First-principles data

According to r2SCAN+rVV10, the band of the umbrella of CH3 bonded to Si (3 modes per cell) at the reacting site before the step O-SiMe3* + ZnEt2 → O-ZnEt* + SiMe3Et (earlier: SiMe3(NMe2) binds at O-H and loses NMe2 as HNMe2) on α-cristobalite SiO₂(101) slab bearing 4.9 single silanols (≡Si-OH) per square nanometer of surface (A_cell = 1.6 nm²) (remark: such values missed their lab check in r2SCAN+rVV10) has a harmonic vibrational frequency of the band's lowest mode of 1268 cm⁻¹ and an upper end of the band's harmonic frequency range of 1279 cm⁻¹.